Formula	Symmetry	Case	Functional	Remark	Formation energy E_f [eV]
Au2 Ga2 Sr1	No. 129	neutral point defect Cᵢ, relative to the pure elements, supercell of 30 atoms	BEEF-vdW	doubtful: it includes the strain energy of another functional's geometry	3.11
Ga1 Ge1 Pt1	No. 216	neutral point defect Ge(Pt), relative to the pure elements, supercell of 24 atoms	DFT (LDA)	doubtful: it includes the strain energy of another functional's geometry	1.91